{"compound": "B1 F5 Zn1", "space_group": "No. 15", "system": "Cd_Zn defect, 1 in every 4 substituted", "method": "HSE06", "calculated largest eigenvalue gap in the neighborhood of the Fermi level [eV]": 7.447, "calculated energy gap between occupied and unoccupied states [eV]": 7.447}
{"compound": "CaLaCo4P4", "space_group": "P4/mmm", "system": "neutral B interstitial, 40-atom cell", "method": "r2SCAN", "density of states within about 0.4 eV of the Fermi energy [states/eV per atom]": 0.490, "electron spin polarization in an energy window around E_F [%]": 12.39, "net spin magnetic moment per cell [Bohr magnetons]": 11.47, "largest on-site spin moment [Bohr magnetons]": 0.758}